Calculated properties

An O atom (neighbours Ga at 1.84 Å (which has 4 O), Ga at 1.85 Å (4 O), In at 2.15 Å (6 O)) in a-InGaZnO4 obtained at a quenching rate of 3 K ps⁻¹ (pristine structure from quench run 2, 1 eV line broadening, absolute energy scale set by the measured peak of ZnO) was studied in LAK with a full core hole on r2SCAN geometries (remark: such values missed their lab check; a learned potential made the glass), where its O K-edge onset energy (σ = 0.25 Mb) equals 532.42 eV, its absorption-weighted mean photon energy ⟨E⟩ at the O K edge from 528 to 548 eV equals 538.86 eV, its O K-edge XAS peak position (1st of 4 peaks) equals 533.7 eV, its O K-edge photoabsorption peak location (no. 2 of 4) equals 536.2 eV, its hν at O K-edge XAS peak 3 of 4 equals 539.1 eV and its O K-edge NEXAFS peak position (4th of 4) equals 547.2 eV.